Simulation summary

Formula & Symmetry & System & Method & Result \\
\hline
O2 Zr1 & Pca2$_1$ & (100)-oriented surface, t$_{film}$ = 7.8 Å & LDA & mean distance to the nearest neighbour 2.013 Å; distance between the film's outermost nuclei 7.102 Å; shortest distance between two atoms 2.008 Å \\
Mn3P2 & C2/m & - & PBE & lattice constant a 12.07 Å; lattice constant b 3.245 Å; lattice constant c 8.337 Å \\